First-principles data

Within PET-OMat-S (machine-learned potential), Ta4IrCo (P4/mcc) is found to have a lowest optical phonon at the zone centre (negative if imaginary) of 74.72 cm⁻¹.
CaInO2Cl (C2/m) was studied in MACE-MPA-0+D3(BJ) (machine-learned potential), where its lowest optical phonon at the zone centre (negative if imaginary) equals 64.11 cm⁻¹.
Within PBEsol, In2Ga3N3As2 (Cm) is found to have a lowest optical phonon at the zone centre (negative if imaginary) of 51.03 cm⁻¹.
Within PET-OMat-S (machine-learned potential), Y3IrAg2 (P-3m1) is found to have a lowest optical phonon at the zone centre (negative if imaginary) of 57.09 cm⁻¹.
Within SevenNet-l3i5 (machine-learned potential), AuNiBi2 (P-3m1) is found to have a lowest optical phonon at the zone centre (negative if imaginary) of 53.11 cm⁻¹.
Within PBEsol, Ti4Fe (I4/m) is found to have a lowest optical phonon at the zone centre (negative if imaginary) of 94.20 cm⁻¹.
Within PET-OMAD-S (machine-learned potential), Au5Zn2Al2 (C2/m) is found to have a lowest optical phonon at the zone centre (negative if imaginary) of 31.33 cm⁻¹.
Ti5GaSb2 (I4/mcm) was studied in PBEsol, where its lowest optical phonon at the zone centre (negative if imaginary) equals 87.87 cm⁻¹.
Ta3W2Mo3 (Immm) was studied in PET-OMat-S (machine-learned potential), where its lowest optical phonon at the zone centre (negative if imaginary) equals 87.30 cm⁻¹.
Within PET-MAD-S 1.6 (machine-learned potential), NbGaF6 (Fm-3m) is found to have a lowest optical phonon at the zone centre (negative if imaginary) of -37.72 cm⁻¹.
Within MACE-MPA-0 (machine-learned potential), Zr2ZnAl (Amm2) is found to have a lowest optical phonon at the zone centre (negative if imaginary) of 107.5 cm⁻¹.
Within PET-OMat-S (machine-learned potential), Bi2AsS (R-3m) is found to have a lowest optical phonon at the zone centre (negative if imaginary) of -34.77 cm⁻¹.